Task: estimate the r2SCAN+rVV10 result for a surface Ta atom (bonded to 10 Ta, and to Ga of the adsorbate; level with the adsorbate-free surface's top heavy atom; one of 3 alike) beside the adsorbed product of the step GaMe3 → GaMe2* + Me* on adsorbate-free Ta(110) (coverage 0.81 × 10¹⁴ cm⁻²) (remark: the product may have lower forms).
Answer: shortest Ta–Ta bond length 2.78 angstrom, Ta-Ta bond length (max) 3.33 angstrom and Ta–Ga bond length to the adsorbate 3.25 angstrom